Q: What does r²SCAN+U give for V$_2$P$_3$O$_{10}$ (P2$_1$/m)?
A: The electrons per atom (filled shells, V 3d) is 3.2, the band centre from the valence band top (filled shells, V 3d) is -1.63 eV, the electrons per atom (filled shells, P 3p) is 1.0, the band centre from the valence band top (filled shells, P 3p) is -7.48 eV, the electrons per atom (filled shells, O 2p) is 4.9 and the band centre from the valence band top (filled shells, O 2p) is -5.21 eV.

Q: What does r2SCAN give for InTa$_4$SiC$_2$ (P$\bar{6}$m2)?
A: The electrons per atom (filled shells, Ta 5d) is 4.0, the band centre from the Fermi level (filled shells, Ta 5d) is -3.63 eV, the electrons per atom (filled shells, In 5s) is 1.1, the band centre from the Fermi level (filled shells, In 5s) is -6.38 eV, the electrons per atom (filled shells, In 5p) is 2.2 and the band centre from the Fermi level (filled shells, In 5p) is -3.74 eV.

Task: estimate the r2SCAN result for AgHgPuO5 (C2/c).
Answer: electrons per atom (filled shells, Ag 4d) 9.8, band centre from the valence band top (filled shells, Ag 4d) -1.77 eV, electrons per atom (filled shells, Hg 5d) 9.7, band centre from the valence band top (filled shells, Hg 5d) -5.79 eV, electrons per atom (filled shells, Pu 6d) 1.7 and band centre from the valence band top (filled shells, Pu 6d) -4.13 eV

Task: estimate the r2SCAN result for SmLiO$_2$ (P2$_1$/c).
Answer: electrons per atom (filled shells, Sm 5d) 1.3, band centre from the valence band top (filled shells, Sm 5d) -2.33 eV, electrons per atom (filled shells, O 2p) 5.0 and band centre from the valence band top (filled shells, O 2p) -1.68 eV

Q: What does r²SCAN+rVV10 give for EuGe3I8 (P3m1)?
A: The electrons per atom (filled shells, I 5p) is 5.1 and the band centre from the valence band top (filled shells, I 5p) is -3.77 eV.

Task: estimate the r2SCAN result for ZnPt$_2$Rh$_2$ (C2/m).
Answer: electrons per atom (filled shells, Rh 4d) 8.3, band centre from the Fermi level (filled shells, Rh 4d) -2.69 eV, electrons per atom (filled shells, Pt 5d) 9.0, band centre from the Fermi level (filled shells, Pt 5d) -3.67 eV, electrons per atom (filled shells, Zn 3d) 10 and band centre from the Fermi level (filled shells, Zn 3d) -7.24 eV

Q: What does r²SCAN+rVV10 give for Ca$_3$Ba$_3$As$_4$P$_2$ (P$\bar{6}$2m)?
A: The electrons per atom (filled shells, P 3p) is 4.5 and the band centre from the valence band top (filled shells, P 3p) is -2.07 eV.

Task: estimate the r2SCAN result for AlNbHf$_2$ (P4/mmm).
Answer: electrons per atom (filled shells, Hf 5d) 3.0, band centre from the Fermi level (filled shells, Hf 5d) -1.80 eV, electrons per atom (filled shells, Nb 4d) 4.4, band centre from the Fermi level (filled shells, Nb 4d) -1.54 eV, electrons per atom (filled shells, Al 3p) 2.4 and band centre from the Fermi level (filled shells, Al 3p) -2.53 eV

Task: estimate the r2SCAN result for Ga$_9$Pd$_3$Ca$_2$ (C2/c).
Answer: electrons per atom (filled shells, Pd 4d) 9.2, band centre from the Fermi level (filled shells, Pd 4d) -4.03 eV, electrons per atom (filled shells, Ga 4s) 1.1, band centre from the Fermi level (filled shells, Ga 4s) -6.49 eV, electrons per atom (filled shells, Ga 4p) 2.2 and band centre from the Fermi level (filled shells, Ga 4p) -3.67 eV

Q: What does r2SCAN give for Cu$_4$IrY (F$\bar{4}$3m)?
A: The electrons per atom (filled shells, Y 4d) is 2.4, the band centre from the Fermi level (filled shells, Y 4d) is -3.01 eV, the electrons per atom (filled shells, Ir 5d) is 8.3, the band centre from the Fermi level (filled shells, Ir 5d) is -2.00 eV, the electrons per atom (filled shells, Cu 3d) is 9.7 and the band centre from the Fermi level (filled shells, Cu 3d) is -3.20 eV.

Task: estimate the r2SCAN result for Pd$_3$Sr$_3$Si$_2$ (Pnma).
Answer: electrons per atom (filled shells, Pd 4d) 9.5, band centre from the Fermi level (filled shells, Pd 4d) -3.40 eV, electrons per atom (filled shells, Si 3p) 3.4 and band centre from the Fermi level (filled shells, Si 3p) -2.69 eV

Q: What does r2SCAN give for Y2Rh5Zn2In (P4/mbm)?
A: The electrons per atom (filled shells, In 5s) is 1.1, the band centre from the Fermi level (filled shells, In 5s) is -6.04 eV, the electrons per atom (filled shells, In 5p) is 2.1 and the band centre from the Fermi level (filled shells, In 5p) is -2.83 eV.

Task: estimate the r²SCAN+U result for MgCoCm$_2$O$_6$ (P2$_1$/c).
Answer: electrons per atom (filled shells, O 2p) 5.0 and band centre from the valence band top (filled shells, O 2p) -2.82 eV

Task: estimate the r²SCAN+U+rVV10 result for Sn$_2$MnF$_6$ (C2/c).
Answer: electrons per atom (filled shells, Mn 3d) 5.1, band centre from the valence band top (filled shells, Mn 3d) -2.03 eV, electrons per atom (filled shells, Sn 5s) 1.8, band centre from the valence band top (filled shells, Sn 5s) -3.43 eV, electrons per atom (filled shells, Sn 5p) 0.8 and band centre from the valence band top (filled shells, Sn 5p) -3.87 eV

Task: estimate the r²SCAN+rVV10 result for C$_{14}$H$_{21}$NO$_4$ (P$\bar{1}$).
Answer: electrons per atom (filled shells, C 2p) 2.8, band centre from the valence band top (filled shells, C 2p) -5.48 eV, electrons per atom (filled shells, H 1s) 0.6, band centre from the valence band top (filled shells, H 1s) -5.46 eV, electrons per atom (filled shells, O 2p) 4.3 and band centre from the valence band top (filled shells, O 2p) -4.27 eV

Task: estimate the r²SCAN+rVV10 result for SnHgK$_2$S$_4$ (C2).
Answer: electrons per atom (filled shells, Sn 5p) 2.0, electrons per atom (filled shells, S 3p) 4.9 and band centre from the valence band top (filled shells, S 3p) -1.80 eV

Task: estimate the r2SCAN result for Nb$_5$Ti$_5$Sb$_6$ (Amm2).
Answer: electrons per atom (filled shells, Sb 5p) 3.6 and band centre from the Fermi level (filled shells, Sb 5p) -4.29 eV

Q: What does r2SCAN give for YNi2Al3 (Cmcm)?
A: The electrons per atom (filled shells, Y 4d) is 2.2, the band centre from the Fermi level (filled shells, Y 4d) is -2.15 eV, the electrons per atom (filled shells, Ni 3d) is 8.9, the band centre from the Fermi level (filled shells, Ni 3d) is -2.35 eV, the electrons per atom (filled shells, Al 3p) is 2.4 and the band centre from the Fermi level (filled shells, Al 3p) is -3.44 eV.

Task: estimate the r²SCAN+rVV10 result for Ca3GaSb3 (Pnma).
Answer: electrons per atom (filled shells, Ga 4s) 1.2, band centre from the Fermi level (filled shells, Ga 4s) -7.36 eV, electrons per atom (filled shells, Ga 4p) 2.2, electrons per atom (filled shells, Sb 5s) 1.7, band centre from the Fermi level (filled shells, Sb 5s) -9.13 eV and electrons per atom (filled shells, Sb 5p) 4.4

Q: What does r2SCAN give for Y$_4$Ca (I4/m)?
A: The electrons per atom (filled shells, Y 4d) is 2.1 and the band centre from the Fermi level (filled shells, Y 4d) is -0.85 eV.

Q: What does r²SCAN+rVV10 give for C$_{12}$H$_8$CdN$_4$O$_2$ (P2$_1$/c)?
A: The electrons per atom (filled shells, Cd 4d) is 10, the band centre from the valence band top (filled shells, Cd 4d) is -7.05 eV, the electrons per atom (filled shells, C 2p) is 2.6, the band centre from the valence band top (filled shells, C 2p) is -5.72 eV, the electrons per atom (filled shells, O 2p) is 4.8 and the band centre from the valence band top (filled shells, O 2p) is -3.79 eV.

Task: estimate the r²SCAN+rVV10 result for C$_{12}$H$_{18}$Br$_2$ (P2$_1$/c).
Answer: electrons per atom (filled shells, C 2p) 3.1, electrons per atom (filled shells, H 1s) 0.7, band centre from the valence band top (filled shells, H 1s) -4.51 eV, electrons per atom (filled shells, Br 4p) 5.1 and band centre from the valence band top (filled shells, Br 4p) -1.65 eV

Task: estimate the r2SCAN result for Al$_5$Ag$_5$Y$_2$ (Pmmm).
Answer: electrons per atom (filled shells, Y 4d) 2.1, band centre from the Fermi level (filled shells, Y 4d) -2.22 eV, electrons per atom (filled shells, Ag 4d) 9.7, band centre from the Fermi level (filled shells, Ag 4d) -5.83 eV, electrons per atom (filled shells, Al 3p) 2.6 and band centre from the Fermi level (filled shells, Al 3p) -3.40 eV

Task: estimate the r2SCAN result for AlZn$_4$Au$_3$Ba$_2$ (P$\bar{4}$m2).
Answer: electrons per atom (filled shells, Ba 5p) 6.0, band centre from the Fermi level (filled shells, Ba 5p) -13.70 eV, electrons per atom (filled shells, Au 5d) 9.8, band centre from the Fermi level (filled shells, Au 5d) -4.80 eV, electrons per atom (filled shells, Zn 3d) 10 and band centre from the Fermi level (filled shells, Zn 3d) -7.50 eV

Task: estimate the r2SCAN result for GaZn$_2$Au$_2$Sc (P$\bar{3}$m1).
Answer: electrons per atom (filled shells, Sc 3d) 2.1, band centre from the Fermi level (filled shells, Sc 3d) -2.32 eV, electrons per atom (filled shells, Au 5d) 9.7, band centre from the Fermi level (filled shells, Au 5d) -5.25 eV, electrons per atom (filled shells, Zn 3d) 10 and band centre from the Fermi level (filled shells, Zn 3d) -7.80 eV

Q: What does r²SCAN+rVV10 give for Sn$_2$PbBaTe$_4$ (P2/m)?
A: The electrons per atom (filled shells, Ba 5p) is 6.0, the band centre from the valence band top (filled shells, Ba 5p) is -13.30 eV, the electrons per atom (filled shells, Pb 6s) is 1.9, the band centre from the valence band top (filled shells, Pb 6s) is -7.88 eV, the electrons per atom (filled shells, Pb 6p) is 1.8 and the electrons per atom (filled shells, Sn 5s) is 1.9.

Q: What does r²SCAN+rVV10 give for La3SnO (C2/m)?
A: The electrons per atom (filled shells, Sn 5p) is 2.9, the band centre from the Fermi level (filled shells, Sn 5p) is -1.73 eV, the electrons per atom (filled shells, O 2p) is 4.7 and the band centre from the Fermi level (filled shells, O 2p) is -5.25 eV.

Q: What does r²SCAN+rVV10 give for EuKPS$_4$ (Pnma)?
A: The electrons per atom (filled shells, S 3p) is 4.6 and the band centre from the valence band top (filled shells, S 3p) is -4.39 eV.

Q: What does r2SCAN give for Al$_2$Ga$_2$AgCa (P$\bar{3}$m1)?
A: The electrons per atom (filled shells, Al 3p) is 2.3 and the band centre from the Fermi level (filled shells, Al 3p) is -3.67 eV.

Task: estimate the r2SCAN result for IrRh$_3$La$_2$Si$_4$ (P$\bar{4}$m2).
Answer: electrons per atom (filled shells, La 5d) 2.2, band centre from the Fermi level (filled shells, La 5d) -2.89 eV, electrons per atom (filled shells, La 4f) 0.2, band centre from the Fermi level (filled shells, La 4f) -2.06 eV, electrons per atom (filled shells, Rh 4d) 8.4 and band centre from the Fermi level (filled shells, Rh 4d) -3.04 eV

Task: estimate the r2SCAN result for Ga$_2$InMg$_4$ (P1).
Answer: electrons per atom (filled shells, In 5s) 1.5, band centre from the Fermi level (filled shells, In 5s) -5.46 eV, electrons per atom (filled shells, In 5p) 3.0, band centre from the Fermi level (filled shells, In 5p) -2.64 eV, electrons per atom (filled shells, Ga 4s) 1.6 and band centre from the Fermi level (filled shells, Ga 4s) -6.07 eV

Q: What does r2SCAN give for AgAsS$_2$O$_8$ (R$\bar{3}$)?
A: The electrons per atom (filled shells, S 3p) is 1.2, the band centre from the valence band top (filled shells, S 3p) is -6.82 eV, the electrons per atom (filled shells, O 2p) is 4.8 and the band centre from the valence band top (filled shells, O 2p) is -3.71 eV.